First-principles data

- Rb$_5$Co$_2$O$_4$ (space group P-1), Fe dopant on a Co site (3-fold site), substitution level 1/8: HSE06 (remark: doubtful: it includes the strain energy of another functional's geometry) substitution energy -0.27 eV
- Cd2Hg2Zn3Te7 (space group Cm), neutral Te vacancy (site 5 of 7), 42-atom cell, from the pure elements: HSE06 (remark: doubtful: it includes the strain energy of another functional's geometry) ΔE$_f$ 1.89 eV
- HgZn$_2$S$_3$ (space group R3): DD-r2SCANH+SOC calculated widest DOS gap near the Fermi level E$_F$ 2.359 eV, calculated energy gap between occupied and unoccupied states 2.359 eV
- MgLaZnIn (space group F-43m), (110) face, film thickness 10.2 Å: r2SCAN+SOC (remark: doubtful: it includes the strain energy of another functional's geometry) E$_{surf}$ 0.81 J m⁻²
- V$_2$IrC (space group R3m), (11-20) face, film thickness 4.2 Å: HSEsol mean density of states in a window of roughly ±0.2 eV centred on E$_F$ 0.697 states/eV per atom
- ScHfZnIn (space group P4mm), (110) surface, 6.7 Å film: MACE-MPA-0 (machine-learned potential) E$_{surf}$ 1.27 J m⁻²
- CaZnSbH (space group R-3m), (11-20) face, film thickness 8.6 Å: r2SCAN electron affinity χ 3.00 eV
- Ti$_6$NiAg$_3$Al$_2$ (space group I4mm): MACE-MPA-0 (machine-learned potential) aggregate shear-wave velocity V$_S$ 2.713 km/s, elastic Debye temperature θ$_D$ 358.3 K
- CsH (space group P6$_3$/mmc), (10-10) face, film thickness 11.2 Å: LDA electron affinity χ 0.69 eV
- Ir$_2$ZnGa (space group P4/mmm), (110) face, film thickness 6.4 Å: vdW-DF-C09 (remark: doubtful: it includes the strain energy of another functional's geometry) E$_{surf}$ 2.47 J m⁻²
- Hf2Ge (space group I4/mcm), (100) surface, 9.8 Å film: r2SCAN workfunction 3.00 eV
- Ba$_2$Pt (space group R-3m), (11-20) face, film thickness 11.3 Å: HSE06 (remark: doubtful: it includes the strain energy of another functional's geometry) E$_{surf}$ 0.48 J m⁻²
- Ni$_2$CuAl$_5$ (space group R3m): PBEsol mean density of states in a window of roughly ±0.4 eV centred on E$_F$ 0.456 states/eV per atom
- ZrSn$_2$S$_5$Se (space group Cm), ultrathin sheet, 1L: HSE06+D3 calculated VBM–CBM gap 1.42 eV
- CaYLi$_2$Pb$_2$ (space group C2/m): PBEsol mean density of states in a window of roughly ±0.4 eV centred on E$_F$ 0.406 states/eV per atom
- MgLaSn (space group P4/nmm): r2SCAN mean atomic volume 28.5 Å³ per atom
- BaZnOS (space group P3m1), (11-20) face, film thickness 8.0 Å: LDA E$_{vac}$ − E$_{VBM}$ 4.64 eV
- La$_2$Cu$_3$AuAs$_4$ (space group P-4m2): vdW-DF2 (remark: doubtful) mean density of states in a window of roughly ±0.4 eV centred on E$_F$ 0.213 states/eV per atom
- ZrCoSi (space group Pnma): rev-vdW-DF2 mean density of states in a window of roughly ±0.4 eV centred on E$_F$ 0.709 states/eV per atom
- 4H-SiC (space group P6$_3$mc), Nb dopant on a Si site (site 1 of 2), substitution level 1/16: TASK net magnetic moment of the simulation cell (spin only) 1 Bohr magnetons, largest single-site spin moment (m$_{max}$) 0.689 Bohr magnetons
- V$_4$AgGaC$_2$ (space group P-6m2), (11-20) face, film thickness 4.3 Å: MACE-MPA-0 (machine-learned potential) E$_{surf}$ 2.42 J m⁻²
- Ca$_6$Pd$_5$Ag (space group Cmmm), (010) face, film thickness 22.3 Å: r2SCAN-L (remark: doubtful) mean density of states in a window of roughly ±0.2 eV centred on E$_F$ 0.299 states/eV per atom
- Zn$_3$CdAs$_4$O$_{14}$ (space group P1): r2SCAN avg. distance from Cd to its 5 NNs 2.278 Å
- ZrSnS$_3$Se (space group Pmn2$_1$): r2SCAN+D3(BJ) formation enthalpy -1.12 eV/atom
- SrCaCu$_2$F$_8$ (space group I-4), In dopant on a Cu site (site 2 of 2), substitution level 1/8: DD-r2SCANH calculated energy gap between occupied and unoccupied states 4.527 eV, net magnetic moment of the simulation cell (spin only) 6 Bohr magnetons, largest single-site spin moment (m$_{max}$) 0.888 Bohr magnetons
- W2S3Se (space group Pc), neutral W interstitial, 48-atom cell, from the pure elements: optB88-vdW (remark: doubtful: it includes the strain energy of another functional's geometry) ΔE$_f$ 5.35 eV
- ZrNb3C3 (space group R3m), (11-20) surface, 7.9 Å film: HSE06 (remark: doubtful: it includes the strain energy of another functional's geometry) E$_{surf}$ 3.04 J m⁻²
- Co$_3$CuAl$_4$ (space group P4/mmm), Cd dopant on an Al site (13-fold site), substitution level 1/16: LDA mean density of states in a window of roughly ±0.4 eV centred on E$_F$ 0.423 states/eV per atom
- RuCo5Al6 (space group Cmmm), (010) surface, 12.1 Å film: r2SCAN workfunction 4.86 eV
- Li$_3$BiO$_4$ (space group P2/c), F dopant on an O site (6-fold site), with 6.25% fluorine: r2SCAN length of lattice vector a 5.227 Å, b-axis length 6.280 Å, cell parameter along the c axis 5.323 Å, average of the 6 shortest interatomic distances from the doping site 2.221 Å, per-atom volume change ΔV/V$_0$ 1.803 %
- ZrCoPt$_2$ (space group I4/mmm), (100) face, film thickness 5.8 Å: HSE06 (remark: doubtful: it includes the strain energy of another functional's geometry) E$_{surf}$ 2.26 J m⁻²
- La$_6$Co$_2$Pd (space group P-31m), (11-20) face, film thickness 3.5 Å: PBEsol (remark: doubtful) mean density of states in a window of roughly ±0.2 eV centred on E$_F$ 1.151 states/eV per atom